Computed values

Si$_3$N$_4$ (amorphous, 4.3 NH$_2$ + 4.3 NH per nm²), surface N atom (bonded to 2 H and 2 Si; donating an H bond to Br; 1.0 Å below the adsorbate-free surface's top heavy atom) beside reacted HBr (split into Br (with no bond to the surface) and H (on N)), coverage 0.86 × 10¹⁴ cm⁻² by r2SCAN ΔSCF on r2SCAN+rVV10 geometries (remark: its lab check passed, but had no case like this; one small patch, and a learned potential made the glass; the surface is metastable, as it has a lower form; other products may be lower) → N 1s XPS binding energy referred to the vacuum level of the surface before adsorption and calibrated to a single measured peak 403.48 eV, ΔE$_B$(N 1s) relative to the substrate line 2.46 eV, N 1s initial-state shift vs. the substrate line 1.97 eV, final-state relaxation term in BE(N 1s) − BE(substrate N 1s) 0.49 eV
clean TiN(100) surface, surface N atom (bonded to 5 Ti, and to Ti of the adsorbate; 0.1 Å above the adsorbate-free surface's top heavy atom) beside intact adsorbed TiCl4, coverage 0.86 × 10¹⁴ cm⁻² by r2SCAN ΔSCF on r2SCAN+rVV10 geometries (remark: its lab check passed, but had no case like this) → N 1s binding energy (referenced to the Fermi level, calibrated to one measured line) 397.64 eV, ΔE$_B$(N 1s) relative to the substrate line 0.42 eV, N 1s initial-state shift vs. the substrate line 0.37 eV, final-state relaxation term in BE(N 1s) − BE(substrate N 1s) 0.05 eV
am-SiO$_2$ with a surface OH concentration of 4.1 per nm², N atom (in a molecule with no bond to the surface; bonded to 2 C and Si; accepting an H bond from O) of intact adsorbed SiH3(NiPr2), coverage 0.69 × 10¹⁴ cm⁻² by r2SCAN ΔSCF on r2SCAN+rVV10 geometries (remark: its lab check passed, but had no case like this; one small patch, and a learned potential made the glass; the surface is metastable, as it has a lower form; at best metastable, as a reacted form is lower) → N 1s XPS binding energy referred to the vacuum level of the surface before adsorption and calibrated to a single measured peak 404.35 eV
uncovered (110) face of molybdenum, N atom (in C2H6N; bonded to 2 C, and to 2 Mo of the surface; one of 2 alike) of reacted Sn(NMe2)4 (split into C4H12N2Sn (on Mo) and 2 × C2H6N (on Mo)), coverage 0.89 × 10¹⁴ cm⁻² by RPBE ΔSCF on r2SCAN+rVV10 geometries (remark: its lab check passed, but had no case like this; other products may be lower) → N 1s binding energy (referenced to the Fermi level, calibrated to one measured line) 398.45 eV
clean (-111) face of HfO$_2$ in the monoclinic phase, N atom (in C9H24HfN3; bonded to 2 C and Hf, and to Hf of the surface; one of 2 alike) of the adsorbed product of the step Hf(NEtMe)4 → Hf(NEtMe)3* + NEtMe*, coverage 0.76 × 10¹⁴ cm⁻² by HSE06 ΔSCF on r2SCAN+rVV10 geometries (remark: its lab check passed, but had no case like this; the product may have lower forms) → N 1s XPS binding energy referred to the vacuum level of the surface before adsorption and calibrated to a single measured peak 403.38 eV
bare a-InGaZnO$_4$ surface, N atom (in C6H18N3Si; bonded to 2 C and Si; one of 2 alike) of reacted SiH(NMe2)3 (split into C6H18N3Si (on O and Zn) and H (on Ga)), coverage 0.86 × 10¹⁴ cm⁻² by HSE06 ΔSCF on r2SCAN+rVV10 geometries (remark: its lab check passed, but had no case like this; one small patch, and a learned potential made the glass; other products may be lower) → N 1s XPS binding energy referred to the vacuum level of the surface before adsorption and calibrated to a single measured peak 404.42 eV
bare Ru(0001), N atom (in C2H6N; bonded to 2 C, and to 2 Ru of the surface) of the adsorbed product of the step SiMe3(NMe2) → SiMe3* + NMe2*, coverage 0.99 per nm² by RPBE ΔSCF on r2SCAN+rVV10 geometries (remark: its lab check passed, but had no case like this; the product may have lower forms) → N 1s binding energy (referenced to the Fermi level, calibrated to one measured line) 398.46 eV
(10-10)-oriented AlN whose outermost Al atoms each carry one NH$_2$ and whose outermost N atoms each carry one H, surface N atom (bonded to H and Al, and to Si of the adsorbate; level with the adsorbate-free surface's top heavy atom) beside the adsorbed product of the step N-H* + SiH2Cl2 → N-SiH2Cl* + HCl, coverage 1.08 × 10¹⁴ cm⁻² by r2SCAN ΔSCF on r2SCAN+rVV10 geometries (remark: its lab check passed, but had no case like this; the product may have lower forms) → N 1s XPS binding energy referred to the vacuum level of the surface before adsorption and calibrated to a single measured peak 400.94 eV, ΔE$_B$(N 1s) relative to the substrate line 0.07 eV, N 1s initial-state shift vs. the substrate line -0.58 eV, final-state relaxation term in BE(N 1s) − BE(substrate N 1s) 0.65 eV